DFT results

SC16 AsGa [#205], Se substituting for As (SeAs), 1/16 substitution / GAM (remark: doubtful: it includes the strain energy of another functional's geometry) / energy of substitution -0.10 eV
Au₂Ga₂Zn [#194], Cd substituting for Au (CdAu), 1/12 substitution / r2SCAN meta-GGA / energy of substitution 0.88 eV